Computed values

When Mn2Cr3O10 (P42/mnm) is calculated with r²SCAN+U (remark: the magnetic order is undecided), the net magnetic moment μ is 0.00 Bohr magnetons per atom. When AsKSn (P6₃mc) is calculated with r²SCAN+rVV10, the net magnetic moment μ is 0.00 Bohr magnetons per atom. When BiSb (Pnma) is calculated with r²SCAN+D4, the net magnetic moment μ is 0.00 Bohr magnetons per atom. We ran r²SCAN on In₅Mg₃Ru₂ (Pmm2) and found that its net magnetic moment μ is 0.00 Bohr magnetons per atom. When ErYO2(SeO4) (Cc) is calculated with r²SCAN+rVV10 (remark: 4f moments left out), the net magnetic moment μ is 0.00 Bohr magnetons per atom. We ran r²SCAN on NbS (Pnma) and found that its net magnetic moment μ is 0.00 Bohr magnetons per atom. We ran r²SCAN on Al₃Au₂Si₅ (Cmcm) and found that its net magnetic moment μ is 0.00 Bohr magnetons per atom. When Co₂Ni₄P₆Sr₃ (Immm) is calculated with r²SCAN, the net magnetic moment μ is 0.00 Bohr magnetons per atom.